Computed values

structural model 3 of SiO$_{2}$ on (001)-oriented Si, Si atom (bonded to 3 Si at 2.34 Å; 4.0 Å from the defect's centre; 8.8 Å into the Si from the interface) at a Si vacancy (charge -1; spin moment 1 μB; 8.8 Å into the Si from the interface) in a stack by HSE06 (remark: one small model of the interface; atoms move off their sites) -> ground-state IAO charge of Si -0.05 e
SiO2 on the polar faces of 4H-SiC, Si atom (bonded to 4 O at 1.60 to 1.64 Å; 4.7 Å into the amorphous SiO2 from the interface at the C face (000-1) of 4H-SiC) in a stack by HSE06 (remark: one small model of the interface) -> ground-state IAO charge of Si 1.82 e
Si$_{4}$O$_{5}$N$_{2}$/Si(001), Si atom (bonded to 3 Si at 2.38 to 2.40 Å; 3.7 Å from the defect's centre; 3.2 Å into the Si from the interface) at a Si vacancy (charge -2; 0.6 Å into the Si from the interface) in a stack by HSE06 (remark: one small model of the interface; atoms move off their sites) -> ground-state IAO charge of Si -0.17 e
HfO2/SiO2 on Si(110), Si atom (bonded to 1 H at 1.50 Å and 3 Si at 2.37 to 2.38 Å; 5.0 Å from the defect's centre; 0.6 Å into the Si from the Si/SiO2 interface at the channel's lower face) at interstitial H (charge +1; 1.5 Å into the amorphous SiO2 from the SiO2/HfO2 interface nearest the channel's lower face) in a stack by HSE06 (remark: one small model of the interface) -> ground-state IAO charge of Si 0.01 e